With DFT-PBEsol, we obtain for a neutral Nb monovacancy in Nb-W-Ru-Co compound NbWRuCo₅ (Pmm2) (supercell size: 32 atoms, reference: pure elements) a formation enthalpy of 4.19 eV. With DFT-PBEsol, we obtain for a neutral Te vacancy (site 1 of 2) in BeZnTe2 (Pmc21) (32-atom cell, from the pure elements) a formation enthalpy of 3.38 eV. Calculations on a neutral P vacancy (site 3 of 4) in Au4AlP10 (R3m) (30-atom cell, from the pure elements) with rMS-RPBEl (remark: doubtful: it includes the strain energy of another functional's geometry) yield a formation enthalpy of 1.30 eV. With MACE-MPA-0 (machine-learned potential), we obtain for a neutral Co monovacancy (site 1 of 4) in Hf₂Co₁₂P₇ (hafnium cobalt phosphide) (P6̄) (supercell size: 42 atoms, reference: pure elements) a formation enthalpy of 1.16 eV. With DFT-PBEsol, we obtain for neutral vanadium on the Mg site (site 2 of 3) in Mg₃VO₄ (magnesium vanadium oxide) (P2/c) (supercell size: 32 atoms, reference: pure elements) a formation enthalpy of 2.37 eV. With DFT-r2SCAN, we obtain for a neutral Hg monovacancy in RbHg₂F₅ (rubidium mercury fluoride) (Immm) (supercell size: 32 atoms, reference: pure elements) a formation enthalpy of 4.87 eV. With DFT-HSE06, we obtain for neutral Zn on the Sn site in Cu₂ZnSnO₄ (copper zinc tin oxide) (C2/m) (supercell size: 32 atoms, reference: pure elements) (remark: doubtful: it includes the strain energy of another functional's geometry) a formation enthalpy of 2.42 eV. With DFT-HSE06, we obtain for a neutral O monovacancy (site 4 of 4) in BaNpP₂O₈ (C2/c) (supercell size: 48 atoms, reference: pure elements) (remark: doubtful: it includes the strain energy of another functional's geometry) a formation enthalpy of 4.82 eV. Calculations on neutral vanadium on the W site (site 1 of 2) in W₂VReS₈ (tungsten vanadium rhenium sulfide) (Pmm2) (supercell size: 24 atoms, reference: pure elements) with HSE06+D3(BJ) (remark: doubtful: it includes the strain energy of another functional's geometry) yield a formation enthalpy of 0.03 eV. Calculations on neutral Zn on the Mg site in ordered Mg₀.₂₅Cd₀.₂₅Zn₀.₅O (P4̄2m) (supercell size: 32 atoms, reference: pure elements) with DFT (LDA) (remark: doubtful: it includes the strain energy of another functional's geometry) yield a formation enthalpy of 2.20 eV. With DFT-PBEsol, we obtain for neutral Sb on the Rh site (site 2 of 3) in Sr₂Rh₄Sn₃Sb (strontium rhodium tin antimonide) (P4̄m2) (supercell size: 30 atoms, reference: pure elements) a formation enthalpy of 1.07 eV. With MS0, we obtain for a neutral Sr monovacancy in Sr-Zn-Ga compound Sr₂Zn₃Ga₅ (P4̄m2) (supercell size: 30 atoms, reference: pure elements) (remark: doubtful: it includes the strain energy of another functional's geometry) a formation enthalpy of 3.25 eV. With MS-B86bl, we obtain for a neutral Pd vacancy in La5Pd2Au (I4/mcm) (32-atom cell, from the pure elements) (remark: doubtful: it includes the strain energy of another functional's geometry) a formation enthalpy of 2.22 eV. With TM, we obtain for a neutral Rh monovacancy (next to 1 Au and 6 La) in La-Rh-Co-Au compound La₆Rh₂CoAu (R3) (supercell size: 30 atoms, reference: pure elements) (remark: doubtful: it includes the strain energy of another functional's geometry) a formation enthalpy of 1.30 eV. With PET-MAD-S 1.6 (machine-learned potential), we obtain for a neutral Au-on-Zn antisite in La8AuZn2 (P-1) (33-atom cell, from the pure elements) a formation enthalpy of -1.12 eV. With DFT-HSE06, we obtain for a neutral Ga interstitial in La3GaO (P4/mmm) (25-atom cell, from the pure elements) (remark: doubtful: it includes the strain energy of another functional's geometry) a formation enthalpy of 0.52 eV. Calculations on neutral H at an interstitial site in ordered GaP₀.₇₅As₀.₂₅ (Cc) (supercell size: 32 atoms, reference: pure elements) with DFT-r2SCAN yield a formation enthalpy of 2.12 eV. With DFT-HSE06, we obtain for neutral Hf on the Te site in a sheet of Hf₂SiAsTe₂ (supercell size: 54 atoms, reference: pure elements) (remark: doubtful: it includes the strain energy of another functional's geometry) a formation enthalpy of 5.26 eV. With PET-MAD-S 1.6 (machine-learned potential), we obtain for a neutral Ti-on-Hf antisite (site 2 of 3) in Hf5TiC2N4 (P-3m1) (36-atom cell, from the pure elements) a formation enthalpy of -0.06 eV. With DFT-HSE06, we obtain for neutral Si on the vanadium site in MgVSiO₅ (Cc) (supercell size: 32 atoms, reference: pure elements) (remark: doubtful: it includes the strain energy of another functional's geometry) a formation enthalpy of 0.16 eV. Calculations on a neutral Sc monovacancy in ScTeS (Cmcm) (supercell size: 36 atoms, reference: pure elements) with optPBE-vdW (remark: doubtful: it includes the strain energy of another functional's geometry) yield a formation enthalpy of 3.76 eV. With optB88-vdW, we obtain for a neutral In-on-Pd antisite in Sc4RhPd2In (R-3m) (32-atom cell, from the pure elements) (remark: doubtful: it includes the strain energy of another functional's geometry) a formation enthalpy of 1.28 eV. With optB88-vdW, we obtain for neutral Ga on the In site in ordered In₀.₂₅Ga₀.₇₅As₀.₂₅Sb₀.₇₅ (R3m) (supercell size: 32 atoms, reference: pure elements) (remark: doubtful: it includes the strain energy of another functional's geometry) a formation enthalpy of -0.48 eV. With r2SCAN+rVV10, we obtain for neutral O at an interstitial site in TiMo₃Se₇Te (P1) (supercell size: 24 atoms, reference: pure elements) a formation enthalpy of -1.44 eV.